compound & case & theory & remark & result \\
\hline
β-ZrF4(100) bearing one additional ZrF4 unit & reaction Zr(CH3CN)* + 4 F* → ZrF4(CH3CN)(g) at the added Zr atom (originally bonded to 6 F), in-plane supercell area: 1.54 nm2 & rev-vdW-DF2//r²SCAN+rVV10 & not checked against measurements & desorption energy of the etch product 2.04 eV \\
Si(110), with one H on each top Si atom & etch step (*Si)(*SiH)2Si• + XeF2(g) → (*Si)(*SiH)2SiF + XeF(g) (the dangling bond taking F from XeF2), 1.25 nm² cell & r²SCAN+rVV10 & this method missed its lab check on barriers; a barrierless path may exist; semilocal DFT tends to lower or remove radicals' barriers & activation barrier (from the adsorbed state) 0.02 eV; transition-state energy (relative to the separated reactants) -0.28 eV \\